formula	symmetry	theory	net spin moment [μB/atom]
TaTe₂	P-1	r2SCAN+D4	0.00